| Formula | Space group | Case | Theory | Remark | Surface energy [J/m2] |
|---|---|---|---|---|---|
| orthorhombic MnCoP(010) | Pnma, orthorhombic | 6.8 Å slab | PBEsol | - | 2.55 |
| face-centered cubic Ir(001) | - | 13.4 Å slab | PBE+rVV10L | doubtful: it includes the strain energy of another functional's geometry | 3.39 |
| SrAl2Si2 | P-3m1 | (10-11) surface, 9.7 Å film | SevenNet-l3i5 (machine-learned potential) | - | 0.60 |
| tetragonal FeNi3ZnAl3(110) | P4mm, tetragonal | 8.3 Å slab | SevenNet-0 (machine-learned potential) | - | 1.42 |